DFT (PBEsol) run on a single W adatom on bare hexagonal La2O3(0001), unreacted with the surface (remark: the same calculation in r2SCAN+rVV10 missed its lab check) finished: single-atom adsorption strength relative to the gas-phase atom (higher = more strongly bound) = 3.19 eV
DFT (PBEsol) run on (Ga, P) co-doped rutile TiO2 with 1 Ga and 1 P on Ti sites in 16 formula units, lowest-energy arrangement identified, unstressed, P1, a ≤ b in the ideal rutile setting, single-domain constant-strain response at 0 K (remark: the same calculation in r2SCAN+rVV10 missed its lab check; the rutile cell can't hold a distortion that may lower it; the cell is polar, so this may be a frozen ferroelectric's response; undoped rutile TiO2 comes out much too soft) finished: lowest principal static dielectric constant = 104, intermediate principal component of the diagonalized static dielectric tensor = 157, maximum principal static relative permittivity = 172
optB88-vdW//rev-vdW-DF2 run on the reaction HfH(NH2)* → HfH* + NH2* on Hf/N-terminated HfN(100) (remark: the same calculation in rev-vdW-DF2 missed its lab check) finished: reaction barrier measured from the adsorbed reactant = 1.31 eV
HSE06 hybrid DFT run on C vacancy near the Al2O3/4H-SiC(0001) interface, 1.4 Å from the Al2O3/4H-SiC(0001) interface (Si face, interface 1), on the SiC side, site bonded to 4 Si (remark: one site in one model; this method missed its lab check) finished: Fermi contact coupling of 29Si at the atom carrying the most spin, charge state -1 = -381.8 MHz
transition-state theory on r2SCAN+rVV10 run on Bi adatom at a close-packed Cu(100) step (remark: this method missed its lab check on barriers) finished: per-path rate constant for adatom hopping on the terrace at 25 °C = 950 s⁻¹, per-path rate constant for adatom hopping on the terrace at 100 °C = 69000 s⁻¹, per-path rate constant for adatom hopping on the terrace at 250 °C = 9e+06 s⁻¹, per-path rate constant for adatom hopping on the terrace at 400 °C = 1.3e+08 s⁻¹
rev-vdW-DF2 run on decomposition of surface-bound AlH(CH3)Cl to surface-bound AlHCl and CH3 on aluminum-terminated Ni2Al3(10-11) finished: Al-C bond length in the transition state (breaking bond) = 2.79 angstrom, magnitude of the imaginary vibrational wavenumber at the saddle point, slab kept rigid = 45 cm-1, Bader charge on the adsorbate in the transition state (net) = -1.40 e, ΔZPE‡ (forward) = -0.04 eV
PBEsol ΔSCF on HSE06 geometries run on SiO2 on (110)-oriented Si0.75Ge0.25 strained to match the silicon lattice, Si atom (bonded to 1 H at 1.51 Å, 1 O at 1.72 Å and 3 Si at 2.36 to 2.45 Å; bonded to the added H; 0.4 Å into the Si0.75Ge0.25 from the interface) at interstitial H (charge -1; 0.1 Å into the Si0.75Ge0.25 from the interface) in a stack (remark: atoms' shifts narrowly missed their lab check; one small model of the interface; the frozen core made Si's shifts 12% too large in test molecules) finished: ΔBE (Si 2p, same atom, with defect minus without) = -0.80 eV, Si 2p core-level shift in the initial-state approximation, with respect to the same atom in the absence of the defect = -0.82 eV, Si 2p ΔBE, final-state part (with defect minus without, same atom) = 0.02 eV
LAK on r2SCAN geometries run on gallium zinc oxide (amorphous, 2 Ga per 1 Zn), Zn atom (bonded to 4 O at 1.90 to 2.09 Å), no defects, quench #8 (remark: such values missed their lab check; a learned potential made the glass) finished: C_Q(⁶⁷Zn) = 25.8 MHz